| formula | space group | system | functional | result |
|---|---|---|---|---|
| bixbyite In2O3 | Ia-3 | F on O's site next to Zn on In's site | HSE | defect magnetic moment μ in the q = +1 state 1 μ_B; defect magnetic moment μ in the q = 0 state 0 μ_B |
| Sc4GeTe3 | I4/mmm | (101) surface plane, Te-terminated, with Sc beneath | r²SCAN | electron work function 3.35 eV |